According to HSE06 hybrid DFT, tetragonal Ba2CuWO6 (I4/mmm) has a theoretical VBM–CBM gap of 2.99 eV. At the DFT (PBEsol) level, rhombohedral Ag2In2SnSb (R3m) shows a theoretical VBM–CBM gap of 0.00 eV. At the HSE06 hybrid DFT level, hexagonal Hf3RhNi2Al3 (P-62m) shows a theoretical VBM–CBM gap of 0.00 eV. According to SOGGA, SrCu2SiTe4 (I222) has a theoretical VBM–CBM gap of 0.00 eV.